Computed values

YSbOSe2 in C2/m
functional: r²SCAN
density: 5.55 g/cm³
energy above competing phases: 24 meV/atom
cohesive energy: 4.74 eV/atom

LiAsO3 in R3c
functional: r²SCAN+U
net magnetic moment: 0.00 μB per atom

CaIn2P2 in P6_3/mmc, No. 194
functional: DD-r²SCANH with spin-orbit coupling
computed band gap: 1.26 eV

Tl2HgGeTe4 in I-42m, No. 121
functional: HSE06
computed band gap: 0.67 eV

CrMoF5 in P-1, No. 2
functional: r²SCAN+U
density: 3.92 g/cm³
energy above competing phases: 173 meV/atom

Ba2CeWO6 in Fm-3m, No. 225
functional: HSE06
computed least direct gap: 0.77 eV

Li2Er2Cr4O15 in P1, No. 1
functional: r²SCAN+U
formation energy: -2.28 eV per atom

Na2PtHgBi2 in Pmc21, no spin
functional: r²SCAN
shear modulus: 12 GPa
Young's modulus: 33 GPa